- Fe2Co4InSb in R-3m: MACE-MPA-0 (machine-learned potential) (remark: without LO-TO splitting) highest optical phonon frequency at Γ 229 cm-1
- PbAl2Te4 in I422, no. 97: revPBE (remark: without LO-TO splitting) highest optical phonon frequency at Γ 330 cm-1
- Ta6NbC7 in Immm: PET-OMat-S (machine-learned potential) (remark: without LO-TO splitting) highest optical phonon frequency at Γ 620 cm-1
- CaF2-type CoSi2, uniaxially strained by -3% along [111]: GFN1-xTB (tight binding) (remark: without LO-TO splitting) highest optical phonon frequency at Γ 355 cm-1